DFT results

| Compound | Symmetry | System | Theory | Remark | Result |
|---|---|---|---|---|---|
| MgHgTe2 | Pmn21 | - | PBEsol+D3 | - | hole mass (harmonic mean over directions) 0.451 m_e |
| Zn2AlNS2 | Cmc21 | - | DFT (PBEsol) | - | hole mass (harmonic mean over directions) 0.539 m_e; shear modulus (Hill average) 48.23 GPa; Young's modulus (Hill average) 125.7 GPa; Poisson's ratio (Hill average) 0.303; longitudinal speed of sound in a polycrystal 6.464 km/s |
| Ag5CoSn2 | R3m | - | DFT (PBEsol) | - | formation energy 0.1 eV/atom |
| Cr5Sn | Cmmm | - | hybrid DFT (HSE06) | - | calculated band gap 0.0 eV |
| CaCd2P2 | P-3m1 | -2% biaxial strain in the (0001) plane | DFT (PBEsol) | - | lowest optical phonon at the zone centre (negative if imaginary) 81.31 cm⁻¹ |
| Co3Si | Cmcm | - | DFT (PBEsol) | - | formation energy -0.4 eV/atom |
| C7H6N4Te | P-1 | - | rVV10 | doubtful: the cell isn't fully relaxed | lowest optical phonon at the zone centre (negative if imaginary) 24.04 cm⁻¹ |
| DyCu2Pb | Fm-3m | - | PBEsol+U | - | volume 18 Å³/atom |
| Sn3GeSi2 | C2221 | - | SCAN | - | hole mass (harmonic mean over directions) 0.051 m_e; energy relative to the I-4m2 order -0.462 meV/atom |
| InSc3STe5 | Cm | - | DFT (r2SCAN) | doubtful: it includes the strain energy of another functional's geometry | formation energy -1.3 eV/atom |
| Ti2HfVN4 | R3m | biaxial ε_∥ = -1.5%, (0001) plane | DFT (r2SCAN) | - | lattice constant a 3.000 Å; lattice constant c 29.75 Å; density 8.192 g/cm³; mean distance to the nearest neighbour 2.118 Å; shortest distance from V to its first shell of neighbours 2.091 Å; longest distance from V to its first shell of neighbours 2.099 Å |
| HfSnS3Se | Pm | - | rev-vdW-DF2 | - | bulk modulus 33 GPa |
| MgNiGe2 | Cmcm | - | DFT (PBEsol) | - | volume 16 Å³/atom |
| Ti2Mo5Co | Pmmm | uniaxial strain ∥ [100]: +3%, transverse dimensions constant | DFT (r2SCAN) | - | calculated band gap 0.0 eV |
| Rb2CuAgHfTe4 | C222 | at a pressure of 4 GPa | hybrid DFT (HSE06) | - | volume 30 Å³/atom |
| Au4CuGa | Cmmm | - | r²SCAN+rVV10 | - | formation energy -0.1 eV/atom |
| V3WSi2C6 | P3m1 | - | DFT (r2SCAN) | - | formation energy 0.1 eV/atom |
| Er2CCl2 | P-3m1 | - | mBEEF | doubtful: it includes the strain energy of another functional's geometry | formation energy -1.5 eV/atom |
| C16F8I2 | P21/c | - | HSE06+D3(BJ) | - | calculated smallest direct gap 2.908 eV; hole mass (harmonic mean over directions) 5.227 m_e |
| SnGe4Si7 | Cm | - | DFT (r2SCAN) | - | formation energy 0.1 eV/atom |
| Gd6TaO12 | R-3 | - | MACE-MPA-0 (machine-learned potential) | without LO-TO splitting | highest zone-center phonon 702 cm-1 |
| Co2Al2Cu3 | I4mm | - | PET-OMat-S (machine-learned potential) | without LO-TO splitting | highest zone-center phonon 355 cm-1 |
| C3H6O | P21/c | at a pressure of 3 GPa | r²SCAN+rVV10 | - | hole mass (harmonic mean over directions) 4.144 m_e |
| NbRu2Ag | P4/mmm | - | optB88-vdW | doubtful: it includes the strain energy of another functional's geometry | formation energy 0.1 eV/atom |